Calculated properties

compound; case; theory; remark; W 4f7/2 binding energy (referenced to the Fermi level, calibrated to one measured line) [eV]; W 4f7/2 chemical shift referenced to the substrate's own W 4f7/2 line [eV]; ΔBE_initial(W 4f7/2) vs. substrate peak [eV]; final-state contribution to the W 4f7/2 core-level shift relative to the substrate peak [eV]
clean W(110); "surface W atom (bonded to 10 W, and to Hf of the adsorbate; level with the adsorbate-free surface's top heavy atom) beside intact adsorbed HfCl4, adsorbate coverage of 0.88 per nm²"; r2SCAN ΔSCF on r2SCAN+rVV10 geometries; its lab check passed, but had no case like this; 30.80; -0.59; -0.52; -0.07